| Crystal | Symmetry | Theory | Result |
|---|---|---|---|
| BaZnGe | P-6m2 | r²SCAN | minimum Zn–Ge interatomic distance 2.54 Å; minimum Ba–Zn interatomic distance 3.54 Å |
| hexagonal Hf4ZnN2S | P-6m2, no. 187 | r²SCAN | E_f -1.4 eV atom⁻¹ |